Within r2SCAN meta-GGA, the zinc gold oxide ZnAuO$_2$ (#166) is found to have a Zn 3d PDOS at E$_F$ (states/eV/Zn atom) of 0.26, an Au 5d PDOS at E$_F$ (states/eV/Au atom) of 0.61 and an O 2p PDOS at E$_F$ (states/eV/O atom) of 0.77. the lanthanum rhodium iridium germanide La$_2$RhIrGe$_4$ (#38) was studied in r2SCAN meta-GGA, where its La 5d PDOS at E$_F$ (states/eV/La atom) equals 0.53, its La 4f PDOS at E$_F$ (states/eV/La atom) equals 0.080, its Rh 4d PDOS at E$_F$ (states/eV/Rh atom) equals 0.41, its Ir 5d PDOS at E$_F$ (states/eV/Ir atom) equals 0.43, its Ge 4s PDOS at E$_F$ (states/eV/Ge atom) equals 0.038 and its Ge 4p PDOS at E$_F$ (states/eV/Ge atom) equals 0.29. Within r2SCAN meta-GGA, the Y-Sn compound YSn$_5$ (#59) is found to have an Y 4d PDOS at E$_F$ (states/eV/Y atom) of 0.62, a Sn 5s PDOS at E$_F$ (states/eV/Sn atom) of 0.066 and a Sn 5p PDOS at E$_F$ (states/eV/Sn atom) of 0.33. Within r2SCAN meta-GGA, the manganese rhodium tin boride Mn$_2$Rh$_5$SnB$_2$ (#127) is found to have a Mn 3d PDOS at E$_F$ (states/eV/Mn atom) of 0.071, a Rh 4d PDOS at E$_F$ (states/eV/Rh atom) of 0.26, a Sn 5s PDOS at E$_F$ (states/eV/Sn atom) of 0.002, a Sn 5p PDOS at E$_F$ (states/eV/Sn atom) of 0.11 and a B 2p PDOS at E$_F$ (states/eV/B atom) of 0.088.